Simulation summary

Q: What does HSE06 give for monoclinic Cd3PFI2 (Pm, No. 6)?
A: The enthalpy of formation is -0.84 eV/atom.

Task: estimate the PBEsol result for tetragonal Ba2Ag2SeTeH2 (P4mm, No. 99).
Answer: m_e* 0.21 m₀

Q: What does r2SCAN give for tetragonal RuPt3Cu2Al6 (I4mm, No. 107)?
A: The enthalpy of formation is -0.74 eV/atom.

Task: estimate the PBEsol result for tetragonal Y6Cd2AlIn3 (I4mm, No. 107).
Answer: lowest zone-center optical phonon frequency (negative if imaginary) 52.58 1/cm

Task: estimate the HSE12s result for V2GaC (R3m).
Answer: calculated band gap 0.00 eV

Task: estimate the PET-OMat-S (machine-learned potential) result for tetragonal YFe2P2 (I4/mmm, No. 139) (remark: without LO-TO splitting).
Answer: highest-frequency Γ mode without LO–TO splitting 410 1/cm

Task: estimate the PBEsol+D3 result for orthorhombic Cu2In4SbAsTe4 (C222, No. 21) (remark: doubtful: it includes the strain energy of another functional's geometry).
Answer: enthalpy of formation -0.17 eV/atom

Task: estimate the PET-OMAD-S (machine-learned potential) result for TaTiSi2As2 (P4mm).
Answer: volume 15.6 Å³/atom

Q: What does r2SCAN give for PbZn4Te3Se2 (C2/m)?
A: The mean density of states in a window of roughly ±0.2 eV centred on E_F is 0.095 states/eV per atom.

Task: estimate the HSE06+D3 result for Li2TiI6 (R-3) (on the lattice of Li2HfI6).
Answer: calculated minimum direct band gap 1.916 eV

Q: What does r2SCAN give for orthorhombic TaNb3 (Cmcm, No. 63) (on the lattice of TaW3)?
A: The electrical resistivity at 300 K is 16.6 μΩ cm.

Q: What does r2SCAN give for rhombohedral Hf2WAl3 (R-3m, No. 166)?
A: The lowest zone-center optical phonon frequency (negative if imaginary) is 105.5 1/cm.

Q: What does PET-MAD-S 1.6+D3(BJ) (machine-learned potential) give for ScRhTe (F-43m) (+0.75% biaxial strain in the (001) plane) (remark: without LO-TO splitting)?
A: The highest-frequency Γ mode without LO–TO splitting is 227 1/cm.

Task: estimate the GAM result for cubic Cs2AgTlF6 (Fm-3m, No. 225).
Answer: calculated band gap 1.38 eV

Task: estimate the PBEsol result for monoclinic Au4SnPbSb4 (C2/m, No. 12).
Answer: calculated band gap 0.00 eV

Task: estimate the PBEsol result for rhombohedral SrGeTe2 (R-3m, No. 166).
Answer: B_0 44 GPa

Q: What does HSE06 give for monoclinic MgMoSe4 (C2/c, No. 15) (-3% biaxial strain in the (010) plane)?
A: The calculated band gap is 0.00 eV.

Q: What does HSE06 give for tetragonal Cu2MnSiSe4 (I-42m, No. 121) (+1.6% biaxial strain in the (001) plane)?
A: The net magnetization is 0.62 μB/atom.

Task: estimate the MS-B86bl result for orthorhombic Sc3As2S (Immm, No. 71) (at 20 GPa).
Answer: volume 16.9 Å³/atom

Task: estimate the PBEsol result for monoclinic La2Ag2O5 (C2/m, No. 12) (at 8 GPa).
Answer: lowest zone-center optical phonon frequency (negative if imaginary) 68.15 1/cm

Task: estimate the r2SCAN result for tetragonal Zr4NiSn (I422, No. 97).
Answer: density 7.236 g/cm3, average distance from each atom to its closest neighbor 2.820 angstrom, lattice constant a 6.907 angstrom, unit cell dimension c 5.218 angstrom and ⟨d_NN⟩ (Sn site, 10-fold coordination) 2.862 angstrom

Task: estimate the vdW-DF3-opt2 result for rhombohedral Nb3MoS8 (R3m, No. 160).
Answer: volume 18.6 Å³/atom

Q: What does HISS+SOC give for tetragonal YTi2InC (P4/mmm, No. 123)?
A: The volume is 17.5 Å³/atom.

Q: What does PBEsol give for tetragonal Zn4Sb2IBr (I-4, No. 82)?
A: The elastic modulus C13 is 26.68 GPa, the elastic modulus C33 is 51.30 GPa, the elastic modulus C44 is 16.77 GPa, the isotropic Poisson ratio (VRH) is 0.325, the speed of sound (longitudinal, polycrystalline) is 3.182 km/s and the shear sound speed (polycrystalline) is 1.621 km/s.

Q: What does rVV10 give for rhombohedral Ge3TeSe8 (R-3m, No. 166)?
A: The mean density of states in a window of roughly ±0.4 eV centred on E_F is 0.474 states/eV per atom, the modulus of rigidity (Hill average) is 15.11 GPa, the Hill-averaged Young's modulus is 39.65 GPa, the elastic modulus C11 is 89.42 GPa, the elastic modulus C12 is 36.07 GPa and the elastic modulus C13 is 20.00 GPa.

Q: What does PBEsol give for Ba2SrCaTe4 (Cmmm)?
A: The enthalpy of formation is -1.67 eV/atom.

Q: What does LDA give for HfZr2TiO8 (Cmm2)?
A: The volume is 11.7 Å³/atom.

Q: What does HSE06 give for hexagonal La2Cl3I3 (P-6, No. 174)?
A: The calculated minimum direct band gap is 3.861 eV and the harmonic average of the effective mass of holes over crystal directions is 0.767 m₀.

Q: What does r2SCAN give for trigonal Sn4Si3C (P3m1, No. 156) (+2.25% biaxial strain in the (0001) plane) (remark: without LO-TO splitting)?
A: The highest-frequency Γ mode without LO–TO splitting is 534 1/cm.

Task: estimate the PBEsol result for monoclinic Mg3ZnS2SeTe (Pm, No. 6).
Answer: B_0 52 GPa

Task: estimate the LDA result for tetragonal WNi (P4/mmm, No. 123).
Answer: mean density of states in a window of roughly ±0.2 eV centred on E_F 0.861 states/eV per atom and average v_F 4.278 10⁵ m/s

Q: What does HSE06+D3(BJ) give for monoclinic HfNbSe4 (P2/m, No. 10)?
A: The volume is 21.5 Å³/atom.